Calculated properties

Crystal	Symmetry	Theory	Bulk modulus [GPa]
CaAg₂GeSe₄	I-42m	r2SCAN	44